Calculated properties

[DFT (r2SCAN)] La2Ni2GeSi in P4mm, Zn substituting for Si, 1 in 4: substitution energy = 1.1 eV